Simulation summary

PBEsol ΔSCF on r2SCAN+rVV10 geometries predicts that a surface Rh atom (bonded to H and 9 Rh, and to C of the adsorbate; 0.1 Å above the adsorbate-free surface's top heavy atom) beside reacted GaMe3 (split into CH3Ga (on Rh) and 2 × CH3 (on Rh)) on bare Rh(111) (coverage 1.01 per nm²) (remark: its lab check passed, but had no case like this; other products may be lower) has a Rh 3d5/2 core-level binding energy relative to EF (calibrated against one experimental peak) of 307.06 eV and a XPS chemical shift of Rh 3d5/2 from the substrate component of -0.16 eV.